Calculated properties

Calculations on the complex formed by Ge replacing Zr and Nb replacing Zr (GeZr–NbZr) in m-ZrO2 (charge 0, spin 1/2, about C1 symmetry, nucleus: Ge with 3 O at 1.84 to 1.86 Å, part of the defect and with the most spin) with HSE (remark: this charge is never the stable one; the isotropic part lacks core polarization) yield an isotropic ⁷³Ge hyperfine constant of -1054 MHz and a ⁷³Ge axial hyperfine parameter b (defined by A∥ = a + 2b) of -15.7 MHz.
Calculations on a surface O atom (bonded to Hf, and to Ta of the adsorbate; accepting an H bond from O; level with the adsorbate-free surface's top heavy atom) beside the adsorbed product of the step O-H* + Ta(NtBu)(NEt2)3 → O-Ta(NtBu)(NEt2)2* + HNEt2 on hydroxylated m-HfO2(-111) with terminal and bridging OH coverages of 2.3 and 2.3 nm⁻² (coverage 0.76 per nm²) with r2SCAN ΔSCF on r2SCAN+rVV10 geometries (remark: its lab check passed, but had no case like this; the product may have lower forms) yield an O 1s core ionization energy (relative to the vacuum level of the surface with no adsorbate, calibrated using one experimental peak) of 535.30 eV, a XPS chemical shift of O 1s from the substrate component of 0.10 eV, an O 1s XPS shift due to initial-state effects, measured from the substrate's own peak of 0.21 eV and a final-state (screening) contribution to the O 1s binding energy shift from the substrate line of -0.11 eV.
Calculations on Na on Mg's site next to a vacancy of O in MgO (Fm-3m) (charge 0, spin 1/2, about C4v symmetry, nucleus: O with 5 Mg at 2.02 to 2.11 Å and 1 Na at 2.21 Å, 4.8 Å from the atom with the most spin, mean of 4 alike) with HSE yield a p contribution to the site's PAW-sphere spin magnetisation of 0.008 electrons.
With DD-PBE0 on HSE06 geometries, we obtain for the complex formed by substitutional In and substitutional N (InGe–NGe) in diamond-cubic Ge (Fd-3m) (at the measured lattice, charge -1, spin 1/2, about C3v symmetry, nucleus: Ge with 4 Ge at 2.45 to 2.46 Å, 8.27 Å from the atom with the most spin, mean of 6 alike) (remark: the cell is far too small for this state; sensitive to the k-mesh) a ∫(ρ↑ − ρ↓) dV over the atom's Voronoi cell of 0.009 electrons.
Calculations on the reaction O-SiHCl2* + NH3 → O-SiCl2(NH2)* + H2 (co-reactant's ligand exchange; following O-H* + SiHCl3 → O-SiHCl2* + HCl; the grafted Si is bonded to one O of the surface) on α-cristobalite SiO2(101) surface with 4.9 single silanol groups/nm² (1.63 nm² cell) with r2SCAN+rVV10 yield a length of the newly formed Si–N bond in the product of 1.70 angstrom and a length of the newly formed H–O bond in the product of 0.98 angstrom.
With DD-RSH-CAM, we obtain for Sc on Zr's site in HfZrO4 (Cmmm) (remark: less sure for a partly filled d or f shell; the carriers may be the host's own; a charge may not be stable; this method missed its lab check) a (+1/0) defect level above the top of the valence band of 1.06 eV and a (+1/0) defect level below the bottom of the conduction band of 5.46 eV.
With HSE, we obtain for the complex formed by C replacing N and Ga replacing Al (CN–GaAl) in 2H-AlN (in its lowest form at each charge) (remark: not checked against measurements) a lowest principal value of the elastic dipole tensor for q = +1, EF = E_VBM (positive = expansive) of 3.2 eV, a middle principal elastic dipole moment at charge +1, Fermi level at VBM (sign convention: positive expands the crystal) of 8.9 eV and a largest principal value of the elastic dipole tensor in charge state +1 with the Fermi level at the VBM (positive for lattice expansion) of 12.2 eV.
Calculations on the reaction AlH(CH3)2* → AlH(CH3)* + CH3* on Al-terminated NiAl(100) with RPBE//rev-vdW-DF2 (remark: the saddle has no imaginary mode on a rigid slab; the top lies below the separated reactants or products) yield an activation energy from the adsorbed reactant of -0.01 eV and an apparent activation barrier, referenced to the gas-phase reactant of -1.48 eV.
Calculations on an In atom (with a share of the trapped electrons; neighbours O at 2.08, 2.10, 2.13 and 2.30 Å; nearest metal In at 2.94 Å; 3.59 Å from the defect) at interstitial H (charge -1; as a hydroxyl; nearest metals Zn at 2.3 Å, Zn at 2.4 Å, In at 2.5 Å, Zn at 2.7 Å and Ga at 2.8 Å) in a-In–Ga–Zn–O with cation ratio In:Ga:Zn = 5:1:3 with LAK on r2SCAN geometries (remark: such values missed their lab check, which had only other elements; a learned potential made the glass; the structure isn't a minimum in HSE06; it may ionize in a larger cell; metals trap two of the electrons, and in HSE06 such forms are almost never as stable as charge +1; includes a lasting rearrangement of the glass; the sign means little, as η is near 1) yield a nuclear quadrupole interaction constant C_Q(¹¹⁵In) of 74 MHz and a quadrupolar asymmetry parameter ηQ of 0.97.
Calculations on the elementary step SiF2CH3* + * → SiFCH3* + F* on Mo5Si3(110) with Si termination with r2SCAN+rVV10//rev-vdW-DF2 (remark: not checked against measurements) yield an energy of reaction with all species adsorbed separately of 0.19 eV.
Calculations on SiH2CH3 adsorbed on Si-terminated CoSi2(111) precovered with 16.1 Si per nm² (1.12 nm² cell) with optB88-vdW//rev-vdW-DF2 (remark: the same calculation in rev-vdW-DF2 missed its lab check on clean surfaces) yield a formation energy taking CH4(g), SiH4(g) and H2(g) as reference states of -0.58 eV and an adsorption energy difference from the bare surface (positive if weaker) of 0.00 eV.
With ωB97M-V//r2SCAN+rVV10, we obtain for F2 adsorbed on hydroxylated wurtzite ZnO(10-10), with 3.0 terminal OH, 3.0 bridging OH and 3.0 H2O per nm² (coverage 0.75 per nm², reacted: split into OHF (with OH from the surface, unbound) and F (on Zn), 1 F-F bond opened) (remark: not checked against measurements; other products may be lower) a reactive adsorption energy relative to the gas-phase molecule (negative = exothermic) of -2.20 eV.